Computed values

Within DFT (r2SCAN), H diffusion along the Σ3 (112)[1-10] symmetric tilt grain boundary in fcc Al (remark: this method missed its lab check) is found to have an E_seg relative to the most stable bulk Al site (negative = bound) of -0.34 eV.